Simulation summary

NpSeO5 (P21/m), sheet, 1 layer
functional: HSE06+D3(BJ)
remark: doubtful: the result may owe much to the strain of another method's geometry
EA: 4.7 eV

Co5Ge2NiSi4 (No. 25)
functional: DFT-r2SCAN
mean density of states in a window of roughly ±0.4 eV centred on EF: 0.371 states/eV per atom
spin polarisation in the vicinity of the Fermi level: -21.44 %
largest local spin magnetic moment μ_spin: 0.985 Bohr magnetons